DFT results

## thermal ALD of RhSi on Si-terminated MnP-type RhSi(011) (axes b < a < c) from Rh(acac)(CO)2, then SiH4, doses: 10 Pa for 2 s then 100 Pa for 10 s, with 5 s purges, acac: acetylacetonate
a mean-field microkinetic model on r2SCAN+rVV10//rev-vdW-DF2 (worse than guessing on published processes) results
remark: this model missed its lab check; growth from the precursor alone may be false; the precursor already loosens a ligand as it lands; the model has no sink for the precursor's carbon, so any that stays limits growth; saturation is unsure, as dense layers rebuild the surface; no growth of RhSi, with solid SiO2 favoured; that may be false, as this functional puts deposition too far uphill; not yet steady
net Rh growth per cycle (400 °C): 0.054 atoms/nm²
net Si growth per cycle (400 °C): 0.072 atoms/nm²

## polar orthorhombic (Pca21) HfO2, (111) film at -2% biaxial strain, single domain, axis 1 the long one and 3 along the polarization as counted from fluorite
r2SCAN meta-GGA results
remark: not checked against measurements
elastic constant C44: 101 GPa
elastic constant C55: 105 GPa
elastic constant C66: 148 GPa

## otherwise H-covered Si(001)-2×1, band of the Ge-H stretch of GeH bonded to Ge and two Si (one mode per cell) at the reacting site after the step SnH4(g) → SnH3* + H* (at the two atoms of one dimer (bare Ge and bare Ge)), 2.4 nm² cell
r2SCAN+rVV10 results
remark: the product may have lower forms
harmonic wavenumber: 2068 cm-1
anharmonic wavenumber (Morse estimate): 1987 cm-1
harmonic wavenumber with D in place of H: 1472 cm-1

## beta-silicon nitride, H(i)-B(Si) pair, most stable configuration of each charge state
HSE06 hybrid DFT results
remark: not checked against measurements
change in formation energy at a hydrostatic volume change of -1.5% (charge 0): -44 meV
change in formation energy at a hydrostatic volume change of +1.5% (charge 0): 29 meV
change in formation energy at -1% strain under uniaxial stress along [100] in the most favourable orientation (charge 0): -44 meV
change in formation energy at +1% strain under uniaxial stress along [100] in the most favourable orientation (charge 0): -64 meV

## the aqueous cleavage of the Zn-O bond of Zn(OH)(H2O)2-OZn(OH)(H2O)2 (a cluster model of an oxide of In, Ga, Zn or Sn, such as IGZO or ITO) by H2O2 (keeping its O-O bond), 3 further explicit waters, etchant at 1 mol/L, a path on which the metal first binds the new group
ωB97M-V/SMD//B3LYP-D4 results
remark: this method missed its lab check; includes the metal's uptake of water; the metal may hold too few waters; forms with a further bridge, which can be much lower, were left out
Gibbs energy of the reactant complex relative to the separated reactants (25 °C): -6.5 kJ/mol
Gibbs energy of the first transition state relative to the separated reactants (Zn-O forms and 2 H transfers, 25 °C): 10.7 kJ/mol
Gibbs energy of the intermediate relative to the separated reactants (with the bond whole and a new group other than water on the metal, 25 °C): 2.1 kJ/mol
Gibbs energy of the second transition state relative to the separated reactants (Zn-O breaks, 25 °C): 21.7 kJ/mol
Gibbs energy of the product complex relative to the separated reactants (25 °C): 11.7 kJ/mol

## gas-phase dissociative electron attachment e⁻ + Ni(iPr-amd) → Ni⁻ + iPr-amd, iPr-amd: N,N'-diisopropylacetamidinato
B2GP-PLYP-D3(BJ)//ωB97X-D3(BJ) results
remark: not checked against measurements
thermochemical threshold energy at 0 K: 2.45 eV

## 2H-WSe2 [P63/mmc], N on Se's site next to Ta on W's site, 2H polytype, at the measured lattice, charge -1, Cs symmetry, local vibrational mode: the 4th highest of 4, mostly of atoms other than the defect's N, in a phonon gap
r2SCAN meta-GGA results
share of the mode's kinetic energy (on a Ta 2.03 Å from the defect's N): 0.23
share of the mode's kinetic energy (on a W 2.01 Å from the defect's N): 0.21
share of the mode's kinetic energy (on a W 2.00 Å from the defect's N): 0.20

## dissociative electron attachment to gas-phase OsO2Cl2 yielding OsOCl2⁻ + O
r2SCAN-D4//ωB97X-D3(BJ) results
remark: not checked against measurements
thermochemical threshold energy at 0 K: 2.85 eV

## gas-phase dissociation ZnMe(SiH3)⁻ → ZnMe + SiH3⁻
ωB97M-V//ωB97X-D3(BJ) results
remark: not checked against measurements; the ion is at best metastable
dissociation energy at 0 K: 1.49 eV

## atomic C adsorbed on Ni(111)
rev-vdW-DF2 results
shortest bond from adsorbate C to surface Ni: 1.76 Å

## O dangling bond (backed by one Si) near the interface of SiO2 on Si(001) under 1.5% biaxial compression, 5.4 Å deep in a-SiO2, measured from interface 1
r2SCAN meta-GGA results
remark: one site in one model; shallow levels aren't counted; a nearby site is lower; a lower state of another sort isn't counted
stable charge across the gap of Si: -1 e

## nickel monoaluminide (NiAl) [Pm-3m], tungsten on an aluminum site at an antiphase domain boundary lying on (110), displacement vector 1/2[1-11], after lateral displacement from the ideal structure
r2SCAN meta-GGA results
Bader charge of W (on the site nearest the fault plane): -0.02 e
distance from W to its nearest atom (on the site nearest the fault plane): 2.468 Å
Bader charge of W (far from the fault): 0.40 e
distance from W to its nearest atom (far from the fault): 2.481 Å
relaxation volume (far from the fault): 5.0 Å³

## InGaZnO4 in the amorphous phase, O atom (bonded to 2 In and 2 Zn; 3.58 Å from the defect) at interstitial H (charge +1; as a hydroxyl; nearest metals Ga at 2.3 Å, In at 2.7 Å, In at 2.8 Å, Ga at 2.8 Å and In at 3.0 Å)
HSE06 on r2SCAN geometries results
remark: such values missed their lab check; a learned potential made the glass
quadrupole coupling C_Q of ¹⁷O: 1.99 MHz

## zirconium diboride (ZrB2) [P6/mmm], shear displacement of 1/3[11-2-3] across the (01-11) slip plane, slip between atomic layers separated by 1.45 Å
LDA on r2SCAN geometries results
remark: not checked against measurements
unstable stacking fault energy (relaxed only along the normal): 4625 mJ/m²

## fluorinated α-Al2O3(0001) with 15.3×10¹⁴ bridging F/cm², after adsorbing 5.8×10¹⁴ HF/cm², 1.37 nm² surface cell
r2SCAN+rVV10 results
remark: a rebuilt layer, which a real surface needn't reach; from a provisional projection
mean F-H ICOHP (added F bonded to 1 H): -9.13 eV
mean F-H bond order ICOBI (added F bonded to 1 H): 0.63

## gas-phase dissociative electron attachment e⁻ + Zr(NH2)(NMe2)2 → Zr(NH2)(NMe2) + NMe2⁻
r2SCAN-D4//ωB97X-D3(BJ) results
remark: not checked against measurements; a ground state's spin is unsure
thermochemical threshold energy at 0 K: 3.43 eV

## splitting of a free HfF3(NH3) molecule into neutral HfF2(NH3) and F fragments
r2SCAN-D4//ωB97X-D3(BJ) results
remark: not checked against measurements; the spin-orbit correction may lower a closed shell slightly too much
bond dissociation energy at 0 K: 6.89 eV

## amorphous Ga-Zn-O with Ga:Zn = 1:1, Zn atom (bonded to 4 O; 2.47 Å from the defect) at an O vacancy (charge +2; the missing O was bonded to 1 Ga and 3 Zn; nearest metals Zn at 2.0 Å, Zn at 2.3 Å, Zn at 2.5 Å, Ga at 3.2 Å and Ga at 3.2 Å)
HSE06 on r2SCAN geometries results
remark: such values missed their lab check; a learned potential made the glass; includes a lasting rearrangement of the glass
quadrupole coupling C_Q of ⁶⁷Zn: 33.3 MHz

## gas-phase dissociative electron attachment e⁻ + Cu(vtms) → Cu⁻ + SiMe3(vinyl), vtms: vinyltrimethylsilane
CCSD(T)//ωB97X-D3(BJ) results
remark: not checked against measurements
thermochemical threshold energy at 0 K: -0.70 eV

## intrinsic stacking fault lying in the (111) plane of random substitutional fcc Cu0.5Au0.5, no solute enrichment or depletion
RPBE on r2SCAN geometries results
remark: the same calculation in r2SCAN missed its lab check
fault energy: 40.4 mJ/m²

## 180° ferroelectric domain wall lying in the (10-10) plane of wurtzite Al0.917In0.083N, IDB* zigzag wall, one random alloy configuration, 216-site supercell
r2SCAN on r2SCAN+rVV10 geometries results
remark: not checked against measurements
wall energy: 234 mJ/m²
mean barrier for the wall to move one step, held flat: 583 mJ/m²

## c-indium oxide, Al(In) center, In position of site symmetry S6, charge state 0
HSE06 hybrid DFT results
distance from Al to O (the 6 nearest O): 1.99 Å
stretching force constant between Al and O (the 6 nearest O): 0.6 eV/Å²

## α-quartz SiO2 [P3221], Cu on Si's site, charge 0, spin 3/2, about C2 symmetry, nucleus: Cu with 4 O at 1.78 to 1.79 Å, part of the defect and with the most spin
HSE06 hybrid DFT results
remark: not checked against measurements
quadrupole coupling eQVzz/h of ⁶³Cu: 7.94 MHz
field-gradient asymmetry η: 0.23

## the reaction SiBr2CH3* → CH3* + SiBr2* on Si-terminated tetragonal WSi2(112)
r2SCAN+rVV10//rev-vdW-DF2 results
remark: the same calculation in rev-vdW-DF2 missed its lab check; only an estimate, as no saddle converged
activation barrier from the adsorbed reactant: 1.05 eV